DFT results

Crystal & Case & Theory & Remark & Result \\
\hline
Si3Ge (P-4m2) with Te on 6.25% of the Ge sites (7.5×10²⁰ cm⁻³) & ordered alloy, periodic array of neutral dopants, at the undoped r2SCAN lattice, no spin-orbit coupling & HSE06 on r2SCAN geometries & not checked against measurements & no. of mobile electrons per dopant atom 2; theoretical forbidden energy gap of the dopant-free host 0.908 eV \\
polar o-phase (Pca21) Hf$_{0.5}$Zr$_{0.5}$O$_2$ (001) film with 6 layers of metal ions and vacuum on both sides & polar axis c, Hf and Zr in alternate planes, at -1.5% biaxial strain, bare, faces named by its polarization as cut & one-shot HSE06 on r2SCAN+rVV10 orbitals and geometries & not checked against measurements & energy of the corresponding bulk at the same strain with respect to unstrained monoclinic (P21/c) bulk 88.9 meV per cation \\
polar o-HfO$_2$ with 3.12% of the cations replaced by Sr and 1.56% of the O sites left vacant as compensation & (001) film, biaxial strain ε = +3%, one quasi-random cation arrangement in a Hf$_{31}$SrO$_{63}$ cell & r2SCAN+rVV10 & not checked against measurements & mean static k value at fixed strain 25.7; static dielectric constant normal to the film at fixed strain 27.2; one third of the trace of the optical dielectric tensor 4.64; static dielectric tensor component ε$_{11}$ at fixed strain, with 1 along the long axis a 20.6; low-frequency dielectric constant along [010], clamped cell 29.4; static dielectric constant along the polar c axis at fixed strain 27.2 \\
iridium complex Ir(cyclo-CCHCHCHCH)(C$_2$H$_4$)$_2$ adsorbed on the (211) face of Ir & - & rev-vdW-DF2 & - & shortest bond from adsorbate Ir to surface Ir 2.61 Å; shortest interfacial C–Ir bond, adsorbate C to surface Ir 2.09 Å; shortest interfacial H–Ir bond, adsorbate H to surface Ir 1.95 Å; largest Ir-C bond length inside the adsorbate 2.14 Å; longest carbon-carbon bond length in the adsorbate 1.51 Å; carbon–hydrogen bond length in the adsorbate 1.18 Å \\
slab model of the tetragonal ZrO$_2$ (110) surface (P42/nmc, free-standing, 6 cation layers) & hkl for a 3.6 × 3.6 × 5.2 Å cell, adsorbate-free, in-plane cell optimized, areas quoted as cleaved & r2SCAN+rVV10 & the same calculation in HSE06 missed its lab check; the k-mesh can miss a band edge & E$_{vac}$ − E$_{VBM}$(bulk) averaged over both surfaces 8.19 eV \\
Mo(OH)(ads) on β-Mo$_2$N(001) (Mo/N-term.) & - & optB88-vdW//rev-vdW-DF2 & the same calculation in rev-vdW-DF2 missed its lab check & reaction energy of formation from solid molybdenum, gaseous H$_2$O and gaseous H$_2$ 0.20 eV \\
O vacancy in the vicinity of the a-In$_3$GaZn$_2$O$_8$/a-Al$_2$O$_3$ interface & at a depth of 4.2 Å in amorphous In$_3$GaZn$_2$O$_8$ from interface 2, 3-fold coordinated by In & HSE06 & one site in one model; this method missed its lab check & isotropic 115In hyperfine splitting constant of the atom bearing the most spin density, in the +1 charge state 3155.4 MHz \\
gaseous HfI & name: hafnium monoiodide & ωB97M-V without VV10//ωB97X-D3(BJ) & not checked against measurements & static isotropic electronic polarizability α$_{iso}$ 17.0 Å³ \\
C$_2$H$_5$NO$_2$ in water & singlet, protonated at O on N and amide N; ligand, in any protonation state: acetohydroxamate & B3LYP-D4/C-PCM with no outer waters & - & O–H bond length for the most positively charged H 0.982 Å; zero-point energy correction 201.1 kJ mol⁻¹ \\
transition state in the aqueous oxidation of the Ge-Si bond of GeH3-SiH3 (a cluster model of SiGe) by peracetic acid & 3 further explicit waters, etchant at 1 mol/L, one-step oxidation; at this point: Ge-O forms, Si-O forms, Ge-Si breaks, O-O breaks and H transfer & ωB97M-V/SMD//B3LYP-D4 & - & Wiberg index of the scissile Ge–Si bond to the leaving group 0.76; IAO-derived charge of the germanium center 0.17 e; IAO charge q(Si) of the leaving atom 0.65 e; Ge-O WBO (bond being formed) 0.15 \\
HfO$_2$(-111) (monoclinic, chlorinated surface, 9.2 Cl/nm²) & reaction Hf(C2H5)* + Cl* + C2H6(g) → Hf(C2H5)2* + HCl(g) at a top Hf atom (originally bonded to 4 O and 3 Cl), surface area of 1.31 nm² per cell & rev-vdW-DF2//r2SCAN+rVV10 & not checked against measurements; includes the strain of a crowded layer; may include a rearrangement of the surface & ΔE of ligand uptake 2.09 eV \\
gas-phase dissociative ionization e⁻ + NiH(dmap) → NiH⁺ + dmap + 2 e⁻ & dmap: 1-dimethylamino-2-propoxo & r2SCAN-D4//ωB97X-D3(BJ) & not checked against measurements & thermochemical reaction threshold ΔE(0 K) 12.29 eV \\
gas-phase silylation Ru(Me-amd)2(CO)2 + Si2H6 → Ru(Me-amd)(SiH3)(CO)2 + SiH3N(C(CH3)(NCH3))(CH3) & Me-amd: N,N'-dimethylacetamidinate & ωB97X-D3(BJ) & - & R_Ru–N (reacting bond in reactant 1) 2.09 Å; BO_Mayer(Ru–N) of the reacting bond in reactant 1 1.02; Hirshfeld partial charge on the Ru atom of the first reactant 0.42 e; r_Si–Si (reacting bond, reactant 2) 2.33 Å; order of the reacting silicon-silicon bond in the second reactant from Mayer analysis 0.95; q(Si) (Hirshfeld, reacting atom of reactant 2) 0.2 e \\
rutile (TiO$_2$) & Cu substituting for Ti, charge -2, spin 1/2, about C2h symmetry, nucleus: Ti with 6 O at 1.85 to 2.12 Å, 3.44 Å from the atom with the most spin, mean of 2 alike & PBEsol on HSE06 geometries & hardly checked against measurements for such a metal & isotropic HFCC of titanium-47 -1.30 MHz; titanium-47 axial hyperfine parameter b, defined by A∥ = a + 2b -0.48 MHz \\
wurtzite GaN co-doped with Zn (4.17% of cation sites) and Ti (4.17% of cation sites) & no applied stress, one quasirandom Ga$_{44}$Zn$_2$Ti$_2$N$_{48}$ supercell, single-domain homogeneous reversal by way of the h-BN-type structure & GGA-PBEsol & not checked against measurements & ferroelectric switching barrier 414.3 meV per formula unit; energy difference between the reversed and initial states at fixed dopant positions 0.7 meV per formula unit; ½ΔP on switching, c-axis component 133.0 μC/cm2 \\
β-SiC & F substituting for C, lowest-energy structure taken separately for each charge & HSE06 & it may have changed its form; a charge isn't stable at this strain; not checked against measurements & E$_f$(ε) − E$_f$(0) for charge state q = +2 with E$_F$ at the VBM, biaxial strain ε = -2% in the (001) plane, most favorable orientation 224 meV; E$_{form}$(ε = -1%) − E$_{form}$(ε = 0), uniaxial σ ∥ [110], q = +2, E$_F$ = E$_V$, lowest-energy orientation 154 meV \\